DFT results

LiMgCdAlS4 in Pc by r2SCAN+rVV10 => volume 21.5 Å³/atom
monoclinic Ga3CrO6 in No. 11 by r2SCAN+U (remark: the magnetic order is undecided) => largest atomic moment 2.44 μB, magnetisation 0.33 T, lead of parallel spins over the best other order 0.0 meV per magnetic atom
monoclinic ScMo2O6 in No. 4 by r2SCAN+U => net moment 0.00 μB/atom
orthorhombic MgCuGa2 in No. 63, (021) surface by r²SCAN => work function 4.05 eV
WAsPSe2 in P3m1 by G₀W₀@r2SCAN (with r2SCAN's spin-orbit coupling added) => theoretical least direct gap by G0W0 with spin-orbit coupling 1.49 eV, theoretical excess of the least direct gap over the band gap by G0W0 with spin-orbit coupling 0.26 eV
ZrRuIr2 in P4/mmm by r²SCAN => bulk modulus 273 GPa
TaSbO4F2 in P-1 by r²SCAN => energy of formation -2.50 eV/atom
orthorhombic RbNb3Mo2O14 in No. 44 by HSE06 => volume 14.0 Å³/atom
Zr6Zn7Al13 in Cmmm by r²SCAN => density 5.19 g/cm³, energy above competing phases 33 meV/atom, cohesive energy 3.95 eV/atom, states at Fermi level 0.28 per eV per atom
rhombohedral Ba3MgCdAs2Se2 in No. 160 by a fit to the RPA's screening (on r2SCAN's bands) => inverse range of the screening 1.17 Å⁻¹
tetragonal PbCo7F16 in No. 97 by r2SCAN+U => largest atomic moment 2.72 μB, magnetisation 0.13 T, lead of parallel spins over the best other order -14 meV per magnetic atom
rhombohedral CoAlO3 in No. 148 by HSE06 => theoretical band gap 4.54 eV
monoclinic Li6Be2O5 in No. 5 by r²SCAN => net moment 0.00 μB/atom
hexagonal V3Re4N5 in No. 187 by PBEsol => bulk modulus 396 GPa
cubic BaLaAlTiO6 in No. 216 by HSE06 => theoretical band gap 4.43 eV
rhombohedral Li2NiO2 in No. 166 by r2SCAN+U+rVV10 => energy of formation -1.68 eV/atom
monoclinic CuRh2Te4 in No. 12 by r2SCAN+rVV10 => density 8.40 g/cm³, energy above competing phases 52 meV/atom, cohesive energy 4.04 eV/atom, states at Fermi level 0.30 per eV per atom
orthorhombic Ni2GeSi in No. 31 by LDA => shear modulus 81 GPa, Young's modulus 211 GPa
monoclinic BaVO2(AsO4) in No. 14 by r²SCAN => shear modulus 31 GPa, Young's modulus 80 GPa
trigonal CaNi2O2 in No. 164 by r²SCAN => bulk modulus 131 GPa
tetragonal Cs2NaTaTe4 in No. 134 by HSE06 => theoretical least direct gap 2.18 eV
monoclinic NbSe3Br in No. 12 by r2SCAN+rVV10 => volume 26.8 Å³/atom
triclinic Gd16Si8O37 in No. 1 by r²SCAN => density 6.71 g/cm³, energy above competing phases 34 meV/atom, cohesive energy 6.86 eV/atom
CuAlSeS in I212121 by HSE06 with spin-orbit coupling where it matters, averaged at 300 K, over all directions => mean hole mass in HSE06 1.20 mₑ